Simulation summary

formula; symmetry; system; theory; remark; result
NiPt2Se6; C2/m; holes; r2SCAN + spin-orbit coupling; The undoped crystal's own electrons and holes change the coefficient by 10 μV/K or more up to 10²⁰ per cm³ at 300 K, up to 10²⁰ at 600 K and up to 10²¹ at 900 K, and the second set's often at heavier doping and lower temperature too. Those values, of which some even have their sign reversed, hang on the overlap, and on giving electrons and holes the same relaxation time. r2SCAN can close a real gap. HSE06 gives these bands a gap of 0.11 eV; "thermopower at 900 K for a doping level of 1e+18 cm⁻³ -59 uV/K; thermopower at 900 K for a doping level of 1e+19 cm⁻³ -58 uV/K; thermopower at 900 K for a doping level of 1e+20 cm⁻³ -46 uV/K; thermopower at 900 K for a doping level of 1e+21 cm⁻³ 53 uV/K"
MgSn(BO3)2; R-3; electrons; HSE06 + spin-orbit coupling; -; "thermopower at 900 K for a doping level of 1e+18 cm⁻³ -606 uV/K; thermopower at 900 K for a doping level of 1e+19 cm⁻³ -408 uV/K; thermopower at 900 K for a doping level of 1e+20 cm⁻³ -219 uV/K; thermopower at 900 K for a doping level of 1e+21 cm⁻³ -79 uV/K"
Rb3MgH5; I4/mcm; holes; HSE06 + spin-orbit coupling; -; "thermopower at 900 K for a doping level of 1e+18 cm⁻³ 673 uV/K; thermopower at 900 K for a doping level of 1e+19 cm⁻³ 475 uV/K; thermopower at 900 K for a doping level of 1e+20 cm⁻³ 280 uV/K; thermopower at 900 K for a doping level of 1e+21 cm⁻³ 106 uV/K"
MoTeO6; No. 148; hole transport; HSE06 + spin-orbit coupling; -; "thermopower at 900 K for a doping level of 1e+18 cm⁻³ 855 uV/K; thermopower at 900 K for a doping level of 1e+19 cm⁻³ 657 uV/K; thermopower at 900 K for a doping level of 1e+20 cm⁻³ 459 uV/K; thermopower at 900 K for a doping level of 1e+21 cm⁻³ 262 uV/K"
BaCaZnTe3; Cmcm; electrons; r2SCAN + spin-orbit coupling; -; "thermopower at 900 K for a doping level of 1e+18 cm⁻³ -550 uV/K; thermopower at 900 K for a doping level of 1e+19 cm⁻³ -354 uV/K; thermopower at 900 K for a doping level of 1e+20 cm⁻³ -177 uV/K"
Ca2OTe; No. 129; conduction electrons; r2SCAN + spin-orbit coupling; -; "thermopower at 900 K for a doping level of 1e+18 cm⁻³ -535 uV/K; thermopower at 900 K for a doping level of 1e+19 cm⁻³ -338 uV/K; thermopower at 900 K for a doping level of 1e+20 cm⁻³ -156 uV/K"
In2Te2S; No. 12; conduction electrons; r2SCAN + spin-orbit coupling; -; "thermopower at 900 K for a doping level of 1e+18 cm⁻³ -632 uV/K; thermopower at 900 K for a doping level of 1e+19 cm⁻³ -435 uV/K; thermopower at 900 K for a doping level of 1e+20 cm⁻³ -247 uV/K; thermopower at 900 K for a doping level of 1e+21 cm⁻³ -101 uV/K"
tin phosphide (SnP3); No. 166; hole transport; HSE06 + spin-orbit coupling; -; "thermopower at 900 K for a doping level of 1e+18 cm⁻³ 7 uV/K; thermopower at 900 K for a doping level of 1e+19 cm⁻³ 7 uV/K; thermopower at 900 K for a doping level of 1e+20 cm⁻³ 7 uV/K; thermopower at 900 K for a doping level of 1e+21 cm⁻³ 5 uV/K"
barium hafnium fluoride (BaHfF6); No. 67; hole transport; HSE06 + spin-orbit coupling; -; "thermopower at 900 K for a doping level of 1e+18 cm⁻³ 841 uV/K; thermopower at 900 K for a doping level of 1e+19 cm⁻³ 643 uV/K; thermopower at 900 K for a doping level of 1e+20 cm⁻³ 445 uV/K; thermopower at 900 K for a doping level of 1e+21 cm⁻³ 251 uV/K"
Cu2HfSeS2; No. 12; conduction electrons; HSE06 + spin-orbit coupling; -; "thermopower at 900 K for a doping level of 1e+18 cm⁻³ -638 uV/K; thermopower at 900 K for a doping level of 1e+19 cm⁻³ -440 uV/K; thermopower at 900 K for a doping level of 1e+20 cm⁻³ -247 uV/K; thermopower at 900 K for a doping level of 1e+21 cm⁻³ -72 uV/K"
silver scandium vanadium oxide (AgScV2O7); No. 5; hole transport; r2SCAN + spin-orbit coupling; -; "thermopower at 900 K for a doping level of 1e+18 cm⁻³ 766 uV/K; thermopower at 900 K for a doping level of 1e+19 cm⁻³ 567 uV/K; thermopower at 900 K for a doping level of 1e+20 cm⁻³ 369 uV/K; thermopower at 900 K for a doping level of 1e+21 cm⁻³ 170 uV/K"
orthorhombic CsAgCl2; -; conduction electrons; HSE06 + spin-orbit coupling; -; "thermopower at 900 K for a doping level of 1e+18 cm⁻³ -518 uV/K; thermopower at 900 K for a doping level of 1e+19 cm⁻³ -321 uV/K; thermopower at 900 K for a doping level of 1e+20 cm⁻³ -142 uV/K"
YBi(BO3)2; No. 148; hole transport; r2SCAN + spin-orbit coupling; -; "thermopower at 900 K for a doping level of 1e+18 cm⁻³ 832 uV/K; thermopower at 900 K for a doping level of 1e+19 cm⁻³ 633 uV/K; thermopower at 900 K for a doping level of 1e+20 cm⁻³ 435 uV/K; thermopower at 900 K for a doping level of 1e+21 cm⁻³ 235 uV/K"
Al2Ge2O7; No. 14; hole transport; r2SCAN + spin-orbit coupling; -; "thermopower at 900 K for a doping level of 1e+18 cm⁻³ 856 uV/K; thermopower at 900 K for a doping level of 1e+19 cm⁻³ 658 uV/K; thermopower at 900 K for a doping level of 1e+20 cm⁻³ 460 uV/K; thermopower at 900 K for a doping level of 1e+21 cm⁻³ 262 uV/K"
Ba2Ti6O11N2; No. 8; conduction electrons; HSE06 + spin-orbit coupling; -; "thermopower at 900 K for a doping level of 1e+18 cm⁻³ -773 uV/K; thermopower at 900 K for a doping level of 1e+19 cm⁻³ -575 uV/K; thermopower at 900 K for a doping level of 1e+20 cm⁻³ -377 uV/K; thermopower at 900 K for a doping level of 1e+21 cm⁻³ -187 uV/K"
indium nitride (InN); -; hole transport; HSE06 + spin-orbit coupling; -; "thermopower at 900 K for a doping level of 1e+18 cm⁻³ -95 uV/K; thermopower at 900 K for a doping level of 1e+19 cm⁻³ 519 uV/K; thermopower at 900 K for a doping level of 1e+20 cm⁻³ 360 uV/K; thermopower at 900 K for a doping level of 1e+21 cm⁻³ 175 uV/K"